Computed values

vdW-DF-cx predicts that Rb₂In₂Se₃S (Pm) (remark: doubtful: it includes the strain energy of another functional's geometry) has an excess enthalpy over a mechanical mixture of R3̄m RbInS₂ and R3̄m RbInSe₂ of 6.480 meV per atom. vdW-DF-cx predicts that RbInSeS (P2/m) (remark: doubtful: it includes the strain energy of another functional's geometry) has an excess enthalpy over a mechanical mixture of R3̄m RbInS₂ and R3̄m RbInSe₂ of 13.67 meV per atom.